{"compound": "amorphous InGaZnO_x (In/Ga/Zn molar ratio 3/2/1)", "system": "H on metal at an O vacancy holding two H (charge 0)", "method": "LAK on r2SCAN geometries", "remark": "such values missed their lab check, which had only other elements; a learned potential made the glass", "mean magnitude of the ²H quadrupolar coupling constant C_Q over 4 sites [MHz]": 0.068, "lower end of the range of ²H C_Q magnitudes at 4 sites [MHz]": 0.060, "²H C_Q magnitude (max. of 4 sites) [MHz]": 0.081, "1σ dispersion in the magnitude of C_Q (e²qQ/h) for ²H over 4 sites [MHz]": 0.010}